First-principles data

1. BP (space group F-43m) doped with Si to 1.3×10²¹ cm⁻³ (3.12% substitution of B), neutral dopants on a regular lattice, r2SCAN cell of the dopant-free crystal, SOC off: r2SCAN (remark: not checked against measurements) doping-induced valence band edge shift (aligned at the host cores) -0.048 eV, unfolded weight at the valence band edge E_v 99 %, percentage contribution of silicon to the valence band maximum (VBM) 1.2 %, shift of the conduction band minimum on doping, referenced to the host atomic cores -0.119 eV, spectral weight retained by the conduction band edge 99 %, projection of the CBM state onto Si 3.3 %
2. N-site-doped GaN (P63mc, [Sb]/([Sb]+[N]) = 2.78%, N_Sb = 1.2×10²¹ cm⁻³), neutral dopants on a regular lattice, r2SCAN cell of the dopant-free crystal, SOC off: r2SCAN (remark: not checked against measurements) doping-induced valence band edge shift (aligned at the host cores) -0.154 eV, unfolded weight at the valence band edge E_v 76 %, percentage contribution of antimony to the valence band maximum (VBM) 1.7 %, shift of the conduction band minimum on doping, referenced to the host atomic cores 0.043 eV, spectral weight retained by the conduction band edge 92 %, projection of the CBM state onto Sb 0.9 %